Calculated properties

SnPbSi4C2Ge4 [Cm] / r2SCAN+SOC (remark: doubtful: it includes the strain energy of another functional's geometry) / ΔH_mix relative to SnSi2CGe2 (P3m1) and PbSi2CGe2 (P3m1): -1.955 meV atom⁻¹